{"formula": "freestanding (100)-oriented ZrO₂ thin film 6 cation layers thick, cut from the ferroelectric orthorhombic Pca2_1 phase", "case": "polar axis c, 1×2 cell, bare, doped with 1 Y for Zr and 1 interstitial H per 51 Å² cell, dopants in the middle layers", "xc": "r2SCAN+rVV10", "remark": "not checked against measurements; the doped film is only metastable", "mean doping-induced bond-vector change in cation layer 1 from the surface, averaged over both faces [Å]": 0.03, "mean doping-induced bond-vector change in cation layer 2 from the surface, averaged over both faces [Å]": 0.06, "mean doping-induced bond-vector change in cation layer 3 from the surface, averaged over both faces [Å]": 0.13}
{"formula": "free-standing (001) slab of antipolar orthorhombic (Pbca) HfO₂ with 6 cation layers", "case": "hkl with respect to a = 10.0 Å, b = 5.2 Å, c = 5.0 Å, bare surfaces, 1 Al on Hf sites and 1 interstitial H per 52 Å² supercell, dopants in cation layer 2 from the surface", "xc": "r2SCAN+rVV10", "remark": "not checked against measurements; includes a lasting rearrangement of the host; includes a move of the H to the surface", "mean bond-vector displacement upon doping in cation plane 1 from the face nearest the dopants [Å]": 0.52, "mean bond-vector displacement upon doping in cation plane 2 from the face nearest the dopants [Å]": 0.33, "mean bond-vector displacement upon doping in cation plane 3 from the face nearest the dopants [Å]": 0.07, "mean bond-vector displacement upon doping in cation plane 4 from the face nearest the dopants [Å]": 0.03, "mean bond-vector displacement upon doping in cation plane 5 from the face nearest the dopants [Å]": 0.01, "mean bond-vector displacement upon doping in cation plane 6 from the face nearest the dopants [Å]": 0.01}
{"formula": "a free-standing (110) film of 6 cation layers cut from rutile (P42/mnm) GeO2", "case": "2×1 cell, bare, doped with 1 Hf for Ge per 36 Å² cell, dopants in the second cation layer", "xc": "r2SCAN+rVV10", "remark": "not checked against measurements", "mean bond-vector displacement upon doping in cation plane 1 from the face nearest the dopants [Å]": 0.05, "mean bond-vector displacement upon doping in cation plane 2 from the face nearest the dopants [Å]": 0.09, "mean bond-vector displacement upon doping in cation plane 3 from the face nearest the dopants [Å]": 0.02, "mean bond-vector displacement upon doping in cation plane 4 from the face nearest the dopants [Å]": 0.01, "mean bond-vector displacement upon doping in cation plane 5 from the face nearest the dopants [Å]": 0.00, "mean bond-vector displacement upon doping in cation plane 6 from the face nearest the dopants [Å]": 0.01}